TiSi2 (space group Fddd), free-standing 1.07 nm thick (001) film, with a the shortest axis and c the longest, 5 atomic layers, with 5.1 F atoms/nm² adsorbed in an ordered layer on the top face | DFT (r2SCAN) | density of states at the Fermi level (per atom of the conductor): 0.294 states/(eV atom)
Ni2Si (space group Pnma), free-standing 0.49 nm thick (100) film, 12 atomic layers, both faces Ni-terminated and cut 0.63 Å above the next Ni layer | PBEsol on rescaled r2SCAN geometries | density of states at the Fermi level: 0.804 states/(eV atom)
Al3Zr (space group I4/mmm), antisite disorder, D023 structure, long-range order parameter 0.90, where 1 is ordered and 0 random | LDA on PBEsol geometries | density of states at the Fermi level: 0.33 states/(eV atom) | energy above the perfect crystal: 0.070 eV/atom
Ir (space group Fm3̄m, No. 225), freestanding 0.27-nm-thick (110)-oriented thin film, number of atomic layers N = 2 | RPBE on rescaled r2SCAN geometries | density of states at the Fermi level: 1.05 states/(eV atom)
Si2 Zr1 (space group Cmcm, No. 63), vacancies created by randomly removing Zr atoms, 2.9 defects per 100 lattice sites, i.e. 9% of the Zr sublattice | DFT-PBEsol | density of states at the Fermi level: 0.23 states/(eV atom)
Al5W (space group P6322), antisite disorder, long-range order parameter -0.01, where 1 is ordered and 0 random | r2SCAN on PBEsol geometries (remark: a cell changed shape, which a film might not allow) | density of states at the Fermi level: 0.41 states/(eV atom) | energy above the perfect crystal: 0.168 eV/atom
Mo1 Si2 (space group I4/mmm, No. 139), freestanding 3.13-nm-thick (001)-oriented thin film, 24-atomic-layer slab, Si-terminated on both sides, unrelaxed spacing of 1.29 Å to the subsurface Mo layer | RPBE on rescaled r2SCAN geometries | density of states at the Fermi level: 0.159 states/(eV atom)
C1 Ta1 (space group Fm3̄m, No. 225), fluorine atoms randomly occupying carbon lattice sites, 2.9 defects per 100 lattice sites, i.e. 6% of the C sublattice | DFT-PBEsol | density of states at the Fermi level: 0.31 states/(eV atom)
Os1 Si1 (space group Pm3̄m, No. 221), silicon atoms randomly occupying osmium lattice sites, 6.1 defects per 100 lattice sites, i.e. 12% of the Os sublattice | DFT-PBEsol (remark: many defects may have changed form on relaxing) | density of states at the Fermi level: 0.22 states/(eV atom)
Nb1 Si2 (space group P6₂22, No. 180), isolated [21̄1̄0] nanowire with a diameter of 0.84 nm, made, wire stoichiometry Nb₆Si₁₂, 18 atoms in the 1D unit cell | DFT (r2SCAN) (remark: partly reconstructed from the ideal cut) | density of states at the Fermi level: 0.353 states/(eV atom)
IrAl (space group Pm-3m), free-standing 1.21 nm diameter [110] nanowire, 36 atoms per repeat, as Al18Ir18 | PBEsol on rescaled r2SCAN geometries (remark: functionals differ widely on its moments) | density of states at the Fermi level: 0.827 states/(eV atom)
Au (space group Fm3̄m, No. 225), isolated [100] nanowire with a diameter of 0.47 nm, made, 4 atoms per period | PBEsol + non-self-consistent spin-orbit coupling on rescaled r2SCAN geometries | density of states at the Fermi level: 0.752 states/(eV atom)
Al3 Ni5 (space group Cmmm, No. 65), vacancies created by randomly removing Ni atoms, 6.2 defects per 100 lattice sites, i.e. 10% of the Ni sublattice | LDA on PBEsol geometries (remark: a cell changed shape, which a film might not allow) | density of states at the Fermi level: 0.48 states/(eV atom)
P1 Ta1 (space group I4₁md, No. 109), isolated [100] nanowire with a diameter of 0.49 nm, made, wire stoichiometry Ta₂P₂, 4 atoms in the 1D unit cell | PBEsol on rescaled r2SCAN geometries | density of states at the Fermi level (broadened, with the Fermi level inside its gap): 0.590 states/(eV atom)
amorphous Cu80Al20, melt-quenched | LDA on PBEsol geometries (remark: one sample is partly crystalline; a learned potential made the glass) | density of states at the Fermi level: 0.31 states/(eV atom)
Co1 Si1 (space group P2₁3, No. 198), isolated [111] nanowire with a diameter of 0.75 nm, made, wire stoichiometry Co₁₆Si₁₆, 32 atoms in the 1D unit cell | PBEsol on rescaled r2SCAN geometries (remark: partly reconstructed from the ideal cut; a lower magnetic state may have been missed) | density of states at the Fermi level: 0.835 states/(eV atom)